Simulation summary

tantalum disilicide (TaSi2) in P3_112; LDA (remark: doubtful: the average over energy may be far from the value at the Fermi level itself, and can even change the other way); density of states within about 0.4 eV of the Fermi level: 0.303 states/eV per atom
Nb2In in I4/mmm, Cr dopant on a Nb site, 1 in 18; HSE06; substitution energy: 1.68 eV
ordered Cs0.5Rb0.5Cd0.5Hg0.5Sb in P3m1, neutral missing Rb atom, 24-atom cell, from the pure elements; AM05 (remark: doubtful: it includes the strain energy of another functional's geometry); defect formation energy: 2.03 eV
Nb8MoRh7 in I4mm, middle pair; HISS (remark: doubtful: it includes the strain energy of another functional's geometry); interaction energy of the pair (negative for attraction): -0.300 eV
ZrTa2N4 in Cmcm, neutral Ta-on-Zr antisite, 42-atom cell, from the pure elements; OFR2 (remark: doubtful: it includes the strain energy of another functional's geometry); defect formation energy: 1.85 eV
CoCu2(11-20) surface in P-6m2, 6.2 Å film; r²SCAN; density of states within about 0.2 eV of the Fermi level: 0.483 states/eV per atom; spin polarisation near the Fermi level: -45.67 %; largest spin moment on one atom: 2.088 μB
FeRh2Sn in I4/mmm; LDA (remark: doubtful: it includes the strain energy of another functional's geometry); energy of formation: -0.22 eV/atom
laitakarite (Bi4Se3) in R-3m, Ag dopant on a Bi site (6-fold site), 25% Ag; r²SCAN+D3(BJ); lattice constant a: 4.044 Å; lattice constant c: 39.76 Å; mean distance from the doped site to its 6 nearest neighbours: 2.777 Å; change in volume per atom: -12.34 %
Chevrel-phase SrMo6Se8, P dopant on a Se site (3-fold site), 1 in 16; PBEsol+DMFT; largest lasting moment of a d shell in the paramagnet: 0.111 μB; largest instantaneous moment of a d shell: 1.730 μB
Nb2Cr in I4/mmm, neutral Nb-on-Cr antisite defect, 27-atom cell; r²SCAN; density of states within about 0.4 eV of the Fermi level: 1.072 states/eV per atom
ordered In0.6Ga0.4P0.8As0.2 in Cm, neutral In-on-Ga antisite defect (site 1 of 2), 30-atom cell, from the pure elements; HSE06 (remark: doubtful: it includes the strain energy of another functional's geometry); defect formation energy: 0.30 eV
stannite Cu2HgSiTe4, Ga dopant on a Cu site, 1 in 8; PBEsol (remark: doubtful); substitution energy: 0.98 eV
Al2S3 in R-3, neutral S vacancy, 70-atom cell, Al-rich; PBEsol; defect formation energy: 2.04 eV
MgAl6HfN8 in C2/m, O dopant on a N site (site 2 of 4), 1 in 16; r²SCAN (remark: doubtful); substitution energy: -1.80 eV
PdIn2(111) surface in Fm-3m, 11.0 Å film; r²SCAN+D3(BJ); computed band gap: 0.00 eV
2H beta-gallium selenide, Be dopant on a Ga site, 6.25% Be; r²SCAN50 (remark: doubtful); net spin moment of the cell: 0.500 μB; largest spin moment on one atom: 0.101 μB
V8GaC4 in P-1, neutral missing vanadium atom (site 2 of 4), 26-atom cell; PBEsol; density of states within about 0.4 eV of the Fermi level: 0.681 states/eV per atom
WMoGe4 in Cmmm, (010) surface, 8.2 Å film; LDA; work function: 4.59 eV
Eu2O2S in P-3m1; PBEsol; density of states within about 0.2 eV of the Fermi level: 1.862 states/eV per atom; spin polarisation near the Fermi level: 100 %; largest spin moment on one atom: 6.099 μB
TiMoSiC3 in P3m1, neutral missing C atom (site 2 of 6), 48-atom cell, from the pure elements; PBEsol (remark: doubtful); defect formation energy: -0.53 eV
lithium indium diselenide (LiInSe2) in R-3m, (10-10) facet, 11.2 Å film; r²SCAN+rVV10; surface energy: 1.01 J/m2
lanthanum niobate (LaNbO4) in Cmc2_1; r²SCAN+D3(BJ); energy of formation: -3.41 eV/atom
La2Ir4CuAs3 in P-4m2, neutral missing As atom (4-fold site), 40-atom cell; r²SCAN; density of states within about 0.4 eV of the Fermi level: 0.454 states/eV per atom
EuZnSbF, (100) film, about 8 Å thick, with Bi for the outermost Sb; r²SCAN; electron affinity: 2.83 eV